DFT-r2SCAN gives cubic TiFe4Ga (F-43m) a colour CIELAB (L*) of 81, a colour CIELAB (a*) of 2, a colour CIELAB (b*) of 3 and a colour CIELAB (C*) of 4.

r2SCAN+rVV10 predicts that monoclinic AsSe5 (Cm) has a colour CIELAB (L*) of 71, a colour CIELAB (a*) of 1, a colour CIELAB (b*) of -5 and a colour CIELAB (C*) of 5.

DFT-r2SCAN predicts that tetragonal PtAuAl2 (P4mm) has a colour CIELAB (L*) of 76, a colour CIELAB (a*) of 5, a colour CIELAB (b*) of 2 and a colour CIELAB (C*) of 6.

DFT-r2SCAN gives rhombohedral CuHf4N3 (R-3m) a colour CIELAB (L*) of 81, a colour CIELAB (a*) of 6, a colour CIELAB (b*) of -4 and a colour CIELAB (C*) of 7.

DFT-r2SCAN predicts that rhombohedral Sc2ZrS (R3m) has a colour CIELAB (L*) of 76, a colour CIELAB (a*) of 1, a colour CIELAB (b*) of 4 and a colour CIELAB (C*) of 4.

DFT-r2SCAN predicts that ScPd2Cu3 (C2/c) has a colour CIELAB (L*) of 77, a colour CIELAB (a*) of -1, a colour CIELAB (b*) of 1 and a colour CIELAB (C*) of 2.

DFT-r2SCAN gives Sc6IrAl5 (Cmmm) a colour CIELAB (L*) of 80, a colour CIELAB (a*) of 1, a colour CIELAB (b*) of 4 and a colour CIELAB (C*) of 4.

DFT-r2SCAN gives tetragonal Rh2AgSn2 (P4/mbm) a colour CIELAB (L*) of 74, a colour CIELAB (a*) of 0.00, a colour CIELAB (b*) of 2 and a colour CIELAB (C*) of 2.

DFT-r2SCAN predicts that tetragonal LaZrIr2Zn (I-4m2) has a colour CIELAB (L*) of 77, a colour CIELAB (a*) of 3, a colour CIELAB (b*) of 1 and a colour CIELAB (C*) of 3.

DFT-r2SCAN gives Ag6InGa (R-3) a colour CIELAB (L*) of 89, a colour CIELAB (a*) of 1, a colour CIELAB (b*) of 4 and a colour CIELAB (C*) of 4.

DFT-r2SCAN gives orthorhombic Pd6PtZn5 (Immm) a colour CIELAB (L*) of 81, a colour CIELAB (a*) of 0.00, a colour CIELAB (b*) of 3 and a colour CIELAB (C*) of 3.

r2SCAN+rVV10 predicts that rhombohedral La4P2Te (R-3m) has a colour CIELAB (L*) of 57, a colour CIELAB (a*) of -1, a colour CIELAB (b*) of -7 and a colour CIELAB (C*) of 7.

DFT-r2SCAN gives Ni2ZnAl2 (P4/mbm) a colour CIELAB (L*) of 81, a colour CIELAB (a*) of 0.00, a colour CIELAB (b*) of 3 and a colour CIELAB (C*) of 3.

DFT-r2SCAN predicts that LaMg2AuSn (I4mm) has a colour CIELAB (L*) of 79, a colour CIELAB (a*) of 4, a colour CIELAB (b*) of 0.00 and a colour CIELAB (C*) of 4.

DFT-r2SCAN predicts that monoclinic Sc4Pd2Cu3 (C2/m) has a colour CIELAB (L*) of 71, a colour CIELAB (a*) of 9, a colour CIELAB (b*) of 6 and a colour CIELAB (C*) of 11.

DFT-r2SCAN predicts that monoclinic CoRuP4 (P2/m) has a colour CIELAB (L*) of 72, a colour CIELAB (a*) of 0.00, a colour CIELAB (b*) of -2 and a colour CIELAB (C*) of 2.